Calculated properties

Formula	Symmetry	Case	Method	Remark	Result
polar orthorhombic (space group No. 29) HfO2 with Sn on 6.25% of cation sites and uncompensated V_O on 1.56% of the O sublattice	-	no applied stress, one quasirandom Hf30Sn2O63 supercell, lowest-energy route found for polarity inversion of 32 f.u., path unconstrained	HSE06 on r2SCAN+rVV10 geometries	not checked against measurements; the path passes a structure below both polar states; the saddle is unconfirmed; a path that begins at a vacancy wasn't tried	switching barrier Eb 76.3 meV per formula unit
CH2CCHC* + O* → CHCCHC* + OH* step on the (0001) surface of Ru	-	-	harmonic transition-state theory on r2SCAN+rVV10//rev-vdW-DF2	the same calculation in rev-vdW-DF2 missed its lab check on barriers	log10 of the site-normalized forward rate constant in s⁻¹ at unit coverages, 200 °C -2.4; log10 of the site-normalized forward rate constant in s⁻¹ at unit coverages, 300 °C 0.4; log10 of the site-normalized forward rate constant in s⁻¹ at unit coverages, 400 °C 2.3; common logarithm of the rate constant of the back reaction in s⁻¹ per site, at 300 °C and unit coverages 3.5
the gas-phase dissociative electron attachment e⁻ + As(OEt) → As⁻ + OEt	-	-	B2GP-PLYP-D3(BJ)//ωB97X-D3(BJ)	not checked against measurements; a structure keeps a stray imaginary mode	reaction threshold energy from thermochemistry at 0 K 2.03 eV
gas-phase reaction SiMe2Cl2 + NH3 → SiMe2Cl(NH2) + HCl	-	-	transition-state theory on CCSD(T)//PBE0-D3(BJ)	not checked against measurements; the barrier from the reactants' complex may be much higher	log10 of the rate per molecule in s⁻¹ at a co-reactant partial pressure of 100 Pa and 200 °C -3.2; log10 of the rate per molecule in s⁻¹ at a co-reactant partial pressure of 100 Pa and 300 °C -2.2; log10 of the rate per molecule in s⁻¹ at a co-reactant partial pressure of 100 Pa and 400 °C -1.6
BH2(AsH3)⁻/BH3(AsH3) DEA channel (gas phase, H atom loss with anion rearrangement)	-	-	ωB97M-V//ωB97X-D3(BJ)	not checked against measurements	reaction threshold energy from thermochemistry at 0 K 0.54 eV
gallium nitride (GaN)	-	germanium-on-nitrogen substitution (Ge_N), charge 0, spin 1/2, about C1 symmetry, nucleus: Ga with 4 N at 1.93 to 1.95 Å, 4.94 Å from the atom with the most spin	HSE06	the isotropic part lacks core polarization	isotropic hyperfine parameter a(⁶⁹Ga) 25.0 MHz; dipolar hyperfine coupling T(⁶⁹Ga) (A∥ = A_iso + 2T) 2.89 MHz
an extra Ti atom in amorphous W2N	-	relaxed from the largest voids, mean over sites	r²SCAN	not checked against measurements; a learned potential made the glass; the glass settled further at some sites	insertion energy relative to bulk Ti -1.78 eV
ordered InAs0.25P0.75	P-43m, no. 215	chromium interstitial defect (Cr_i), ordered phase of the alloy	r2SCAN+rVV10 with HSE06 band edges	a lower state may be missing; less sure for a partly filled d or f shell; a charge may not be stable	(+/2+) double donor level above the valence band 0.11 eV; (+/2+) double donor level below the conduction band 1.03 eV
low quartz (silica)	-	oxygen-oxygen pair (O_i–O_i), most stable geometry for each charge state	HSEsol	depends on the cell's size; not checked against measurements	∂(ε(0/-1) − E_VBM)/∂P 1 meV/GPa; pressure dependence of the (0/-1) level depth below EC, d(EC − ET)/dP 103 meV/GPa
Al-substituted m-phase ZrO2 (P21/c) with an Al cation fraction of 12.5% and a compensating O-vacancy fraction of 3.12%	-	fully relaxed, single Zr28Al4O62 SQS	HSE06	not checked against measurements	minimum pseudocubic lattice parameter 5.084 Å; intermediate axis length of the pseudocubic unit cell 5.173 Å; longest pseudocubic axis 5.273 Å
beta-silicon nitride	-	phosphorus-hydrogen pair (P_Si–H_i), charge +1, spin 1/2, about C1 symmetry, nucleus: N with 3 Si at 1.73 to 1.75 Å, 2.75 Å from the atom with the most spin	r2SCAN on HSE06 geometries	this charge is never the stable one	CQ(¹⁴N) -2.31 MHz; local spin population from Voronoi analysis 0.013 electrons
bromellite (beryllium oxide)	-	cobalt interstitial defect (Co_i), using elemental reference phases for the atomic chemical potentials	r2SCAN with HSE06 band edges	a lower state may be missing; not checked against measurements	defect formation energy E^f for a mid-gap Fermi level 8.18 eV; favored charge state for the Fermi level at the gap center 1 e
BN	F-43m	interstitial H, with the pure elements as reservoirs	rev-vdW-DF2 with HSE06 band edges	not checked against measurements	defect formation energy E^f for a mid-gap Fermi level 4.28 eV; favored charge state for the Fermi level at the gap center 1 e
the reaction RhH* → Rh* + H* on Si-terminated MnP-type RhSi(011) (axes b < a < c)	-	-	RPBE//rev-vdW-DF2	-	intrinsic activation energy of the surface step, from the adsorbed reactant 0.56 eV
the reaction SiClI2* → SiI2* + Cl* on Si-terminated IrSi(011) (axes b < a < c)	-	-	harmonic transition-state theory on optB88-vdW//rev-vdW-DF2	the same calculation in rev-vdW-DF2 missed its lab check on barriers; the saddle has no imaginary mode on a rigid slab	200 °C forward rate constant, log10(k/s⁻¹) 11.4; 300 °C forward rate constant, log10(k/s⁻¹) 11.6; 400 °C forward rate constant, log10(k/s⁻¹) 11.8; common logarithm of the rate constant of the back reaction in s⁻¹ per site, at 300 °C and unit coverages 5.9
Ge diffusing along the Σ7 (321) grain boundary with symmetric tilt about [-111] in face-centred cubic Al	-	-	r²SCAN	this method missed its lab check	energy of substitutional Ge relative to the lowest-energy Ge configuration there 0.00 eV; energy of substitutional Ge paired with an Al-site vacancy, relative to the lowest-energy Ge state there 0.29 eV; excess energy of interstitial or interstitialcy Ge over the most favorable Ge state there 0.30 eV
pseudomorphic niobium film two atomic layers thick on (110)-oriented tantalum	-	-	r2SCAN+rVV10	the added element's arrangement is assumed	WF 4.66 eV
aluminum nitride (AlN)	-	gallium-on-aluminum substitution (Ga_Al), defect conc. 1E20/cm³, charge 0	HSE06 (partly with r2SCAN force constants) + T-matrix and Boltzmann transport	the same calculation in r2SCAN missed its lab check	average defect scattering rate of 2 THz phonons from mass contrast alone 0.34 ns⁻¹; average defect scattering rate of 3 THz phonons from mass contrast alone 2.2 ns⁻¹; average defect scattering rate of 4 THz phonons from mass contrast alone 11 ns⁻¹; average defect scattering rate of 6 THz phonons from mass contrast alone 150 ns⁻¹; average defect scattering rate of 8 THz phonons from mass contrast alone 59 ns⁻¹; average defect scattering rate of 12 THz phonons from mass contrast alone 53 ns⁻¹
gaseous IrO2H2⁻	-	anion of: dihydridodioxoiridium	ωB97M-V//ωB97X-D3(BJ)	a ground state's spin is unsure	2S+1 (ground state) 3
non-crystalline Al2O3 with 7.2 surface OH groups per square nanometer	-	reaction [C2H3O2]* + MoOCl4 → Cl* + [C2H3O2]MoOCl3* at a full inhibitor layer of acetic acid (bound by AcOH + OH* → C2H3O2* + H2O; 5.4 per nm²), less one molecule per cell,, A = 1.11 nm², P = 10 Pa	transition-state theory on optB88-vdW//r2SCAN+rVV10	not checked against measurements; one patch of a glass that a learned potential made; the reference layer relaxed to a lower form; the slab has a lower form; with estimated vibrations	log10(k/s⁻¹) from the adsorbed state at 400 °C -2.0
a-InGaZnO (In:Ga:Zn = 1:1:2)	-	Zn atom (bonded to 4 O; to 5 O without the defect; 2.40 Å from the defect) at an O vacancy holding one H (charge +1; as H on metal; the missing O was bonded to 1 In, 1 Ga and 1 Zn; nearest metals Ga at 1.6 Å, In at 2.1 Å, Zn at 2.4 Å, Zn at 3.2 Å and Zn at 3.3 Å)	LAK on r2SCAN geometries	such values missed their lab check; a learned potential made the glass	nuclear quadrupole coupling constant C_Q of ⁶⁷Zn 32.2 MHz
(-111) face of bare monoclinic ZrO2	-	ordered monolayer of the carboxylic acid C13H26O2 (R-COOH → RCOO* + H*, R = dodecyl, H* on a surface anion), grafting density 2.25 molecules/nm², 1 per simulation cell	optB88-vdW on rev-vdW-DF2 geometries	this kind of calculation missed its lab check; such changes were mostly too negative	WF shift vs. uncoated substrate (flat-band vacuum-level step) -0.71 eV
the reaction AlH(CH3)Cl* → AlHCl* + CH3* on Al-terminated Al3Ti(110)	-	-	r2SCAN+rVV10//rev-vdW-DF2	the same calculation in rev-vdW-DF2 missed its lab check; the saddle is mainly another motion than the bond's breaking	intrinsic activation energy of the surface step, from the adsorbed reactant 0.64 eV; energy of the activated complex relative to the reactant in the gas phase -1.33 eV
clean Cu(111)	-	reaction [C2H5O]* + Hf(NMe2)4 → NMe2* + [C2H5O]Hf(NMe2)3 (Hf(NMe2)4 = tetrakis(dimethylamido)hafnium) at a full inhibitor layer of ethanol (bound by EtOH → C2H5O* + ½ H2; 4.7 per nm²), less one molecule per cell,, A = 1.48 nm², P = 10 Pa	transition-state theory on r2SCAN+rVV10	not checked against measurements; from a constrained structure, not a true saddle; the top may be a constrained point on the way into the layer; with estimated vibrations	log10(r_net / s⁻¹) per site at 150 °C, competing reactions neglected -2.7; log10(r_net / s⁻¹) per site at 250 °C, competing reactions neglected -3.2; log10(r_net / s⁻¹) per site at 350 °C, competing reactions neglected -3.5